DFT results

Sc4PdAg (F-43m, No. 216)
functional: r2SCAN
ε2^inter(3 eV): 10
ε2^inter(5 eV): 6.1

RhGaSb (F-43m)
functional: r2SCAN
ε2^inter(0.5 eV): 21
ε2^inter(0.75 eV): 20
ε2^inter(1 eV): 19
ε2^inter(1.25 eV): 19
ε2^inter(1.5 eV): 16
ε2^inter(2 eV): 14